Computed values

According to DFT (r2SCAN), an O atom (bonded to 2 In and 2 Zn; 3.68 Å from the defect) at interstitial H (charge +1; as a hydroxyl; nearest metals Zn at 2.4 Å, Zn at 2.6 Å, In at 2.7 Å, In at 2.9 Å and In at 2.9 Å) in amorphous In-Zn-O with In:Zn = 2:1 (remark: such values missed their lab check; a learned potential made the glass) has a NQCC C_Q for ¹⁷O of 5.43 MHz and a ηQ of 0.71.